crystal & symmetry & functional & result \\
\hline
triclinic Re$_{3}$FeLa$_{5}$O$_{16}$ & P-1 & r2SCAN+U & energy above hull (E$_{hull}$) 16 meV atom⁻¹; density 7.99 g cm⁻³; E$_{form}$ (SOC) -2.885 eV per atom \\
Lu3Au3Sb4 & I-43d & HSE06 & calculated minimum vertical gap between the valence and conduction bands 1.18 eV; calculated band-gap energy (incl. SOC) 0.92 eV; calculated min. direct gap (incl. SOC) 1.05 eV \\
monoclinic C$_{7}$H$_{2}$AgI$_{3}$O$_{2}$ & P2$_{1}$/c & r2SCAN+rVV10 & effective mass of holes in the b direction 1.7 m_e; effective hole mass along a direction tilted 3° from the normal to the a–b plane 27 m_e \\
TaCoRhPd & Pmmm & r²SCAN & ΔH$_{f}$ -0.4 eV per atom \\
cubic Ga$_{12}$CoZr$_{4}$ & Im-3m & r²SCAN & ΔH$_{f}$ -0.4 eV per atom \\
rhombohedral SnSb$_{6}$Te$_{10}$ & R-3m & r2SCAN+rVV10 shifted to the HSE06 gap & refractive index for 589 nm light polarised normal to the c axis 4.44; refractive index along the c axis at 589 nm 5.30 \\
orthorhombic Bi$_{2}$Sr$_{2}$O$_{5}$ & Ima2 & r2SCAN with spin–orbit coupling & VB spin splitting 56 meV; α (VB spin splitting) 0.78 eV Å; conduction-band spin splitting 150 meV; conduction-band spin-splitting coefficient α 1.1 eV Å \\
orthorhombic WNbB$_{3}$ & Cmcm & r²SCAN & stiffness matrix element C$_{11}$ 514 GPa; stiffness matrix element C$_{12}$ 225 GPa; stiffness matrix element C$_{13}$ 201 GPa; stiffness matrix element C$_{22}$ 600 GPa; stiffness matrix element C$_{23}$ 166 GPa; stiffness matrix element C$_{33}$ 616 GPa \\
tetragonal Fe$_{2}$Pr$_{2}$O$_{3}$S$_{2}$ & I4/mmm & r²SCAN & G-modulus 49.3 GPa; Young's modulus E 126 GPa; Poisson's ratio 0.28; density 5.83 g cm⁻³; bulk modulus 89.5 GPa; elastic anisotropy (universal index) 0.57 \\
monoclinic GdNa$_{3}$I$_{2}$Br$_{4}$ & C2 & r2SCAN+rVV10 & N$_{v}$ at room temperature 1.1e+20 cm⁻³; energy offset ΔE to the next same-spin valence band 0.36 eV; splitting between the highest spin-up and highest spin-down valence states 0.05 eV \\
rhombohedral Pt$_{7}$Pd$_{2}$Ca$_{2}$Sr & R-3m & r²SCAN & strontium 4d density of states at the Fermi energy per eV per strontium atom 0.15; calcium 3d density of states at the Fermi energy per eV per calcium atom 0.085; palladium 4d density of states at the Fermi energy per eV per palladium atom 0.39; platinum 5d density of states at the Fermi energy per eV per platinum atom 0.53 \\
monoclinic Cr$_{2}$ScTe$_{4}$ & C2/m & r2SCAN+rVV10 & volume 26 Å^3/atom \\
tetragonal Li$_{2}$Na$_{3}$I$_{3}$Br$_{2}$ & I4/mmm & r2SCAN+rVV10 & energy separation between the two highest valence bands 0.00 eV \\
rhombohedral InBiF$_{6}$ & R-3 & r2SCAN shifted to the HSE06 gap & optical absorption edge at 1 μm⁻¹ (direct transitions only) 6.14 eV; calculated energy difference ΔE (absorption onset minus band gap) 0.40 eV; optical absorption edge at 10 μm⁻¹ (direct transitions only) 6.30 eV; 589 nm absorption coefficient due to k-conserving transitions 0.00 per μm; ideal solar conversion efficiency of a 0.5 micron thick PV cell without phonon-assisted absorption 0.0 % \\
orthorhombic CoTmGe & Pnma & r²SCAN & thulium 5d density of states at the Fermi energy per eV per thulium atom 0.32; cobalt 3d density of states at the Fermi energy per eV per cobalt atom 0.54; germanium 4s density of states at the Fermi energy per eV per germanium atom 0.014; germanium 4p density of states at the Fermi energy per eV per germanium atom 0.20 \\
SbAs2P & P4mm & HSE06 & calculated band-gap energy (incl. SOC) 0.00 eV \\